Computed values

Formula & Symmetry & Method & Density ρ [g/cm3] & Cohesive energy E$_{c}$ [eV/atom] & Electronic DOS g(E$_{F}$) [per eV per atom] \\
\hline
CuGaO & P-3 & r²SCAN & 7.28 & 4.27 & 0.184 \\